DFT results

According to DFT-LDA, the (001) surface of MgZnO2 in I41/amd (6.5 Å film) has an electron affinity of 3.84 eV. At the SevenNet-l3i5 (machine-learned potential) level, a neutral phosphorus vacancy (V_{P}) in NbP in P-6m2, #187 (36-atom simulation cell, P-rich chemical potentials) shows a formation energy of 3.17 eV. According to HSE06@PBE, GaAl4P2Sb3 in Cm, #8 has a computed widest gap near the Fermi level of 0.899 eV and a computed gap between filled and empty levels of 0.899 eV. At the HSE06@PBE level, the (001) surface of GaCl2 in Pnna (9.5 Å film) shows an ionization potential of 7.62 eV. At the DFT (PBEsol) level, a (10-10) slab of MoSiC2 in P6_3mc, #186 (8.0 Å thick) shows a surface energy of 1.80 J/m2. According to DFT (PBEsol), InGaAl2O6 in Pm, #6 has a mean distance from In to its 4 nearest neighbours of 2.050 Å. According to PET-OMat-S+D3(BJ) (machine-learned potential), a (010) slab of InGaPAs in Cm, #8 (10.3 Å thick) has a surface energy of 0.67 J/m2. According to MACE-MPA-0 (machine-learned potential), a neutral zirconium-on-germanium antisite (Zr_{Ge}) (site 2 of 2) in HfZrGe2O8 in I-4, #82 (24 atoms per supercell, pure elements as reference) has a formation energy of -4.34 eV. At the DFT (PBE) level, a neutral aluminum vacancy (V_{Al}) (site 2 of 3) in ordered AlAs0.8Sb0.2 in I-4m2, #119 (30 atoms per supercell, pure elements as reference) (remark: doubtful: it includes the strain energy of another functional's geometry) shows a formation energy of 3.75 eV. At the DFT-LDA level, an atomically thin sheet of α-TiCl3 in R-3, #148 (1-layer-thick film) shows a density of states within about 0.2 eV of the Fermi level of 0.613 states/eV per atom, a spin polarisation near the Fermi level of 97.23 % and a largest spin moment on one atom of 0.990 μB. According to DFT (PBEsol), Cs2NaLiH4O4 in Cm (remark: doubtful) has a hole mass (harmonic mean over directions) of 1.985 m_e. At the DFT (PBE) level, the (110) surface of TiTaSi4 in F222 (4.1 Å film) (remark: doubtful: it includes the strain energy of another functional's geometry) shows a surface energy of 2.01 J/m2. At the DFT (PBEsol) level, a (0001) slab of 4H-Au in P6_3/mmc, #194 (16.8 Å thick) shows a mean distance to the nearest neighbour of 2.866 Å, a distance between the film's outermost nuclei of 14.34 Å and a shortest distance between two atoms of 2.866 Å. According to HSE06 hybrid DFT, a (010) slab of Sn2Ge3Se2Te3 in Cm, #8 (8.3 Å thick) has an ionization potential of 4.78 eV. At the PBE0@PBE level, a neutral antimony-on-tellurium antisite (Sb_{Te}) (next to 1 Bi and 2 In) in a sheet of Bi2InSbTe6 (20-atom simulation cell) shows a computed gap between filled and empty levels of 0.783 eV, a net spin moment of the cell of 0.976 μB and a largest spin moment on one atom of 0.150 μB. At the DFT (PBE) level, cobalt at a substitutional site (Co_{Fe}) in ferrite (Fe) (1/32 substitution) shows a density of states within about 0.4 eV of the Fermi level of 0.901 states/eV per atom, a spin polarisation near the Fermi level of 26.64 %, a net spin moment of the cell of 70.82 μB and a largest spin moment on one atom of 2.289 μB. According to DFT-LDA, the (100) surface of WMo in Cmmm (6.3 Å film) has a work function of 3.82 eV. At the Stillinger-Weber (force field) level, Zn3SSeTe in P3m1 shows an elastic constant C44 of 29.71 GPa, a Poisson's ratio (Hill average) of 0.324, a longitudinal speed of sound in a polycrystal of 5.274 km/s, a transverse speed of sound in a polycrystal of 2.693 km/s and an elastic Debye temperature of 311.9 K. At the DFT (PBEsol) level, Ag4Pb2HfSnSe8 in C2, #5 shows a computed band gap of 0.64 eV. At the DFT (PBE) level, Cs2PbCdBr3Cl3 in Cmmm, #65 shows an electron effective mass of 0.35 m_e. According to DFT (PBE), Ga substituting for Si in MnP-type PdSi in Pnma (25% Ga) has a lattice constant a of 5.736 Å, a lattice constant b of 3.373 Å, a lattice constant c of 6.315 Å, a mean distance from the doped site to its 8 nearest neighbours of 2.646 Å and a change in volume per atom of 1.491 %. At the DFT (PBEsol) level, a (11-20) surface slab of MoC (thickness ≈ 7 Å, Si substituted for the outermost C) shows a work function of 4.82 eV. According to DFT-LDA, a (11-20) slab of ordered HgSe0.5Te0.5 in P3m1, #156 (8.8 Å thick) has a surface energy of 0.21 J/m2. According to r2SCAN meta-GGA, Y2Se3 in R-3m has a computed smallest direct gap of 2.501 eV.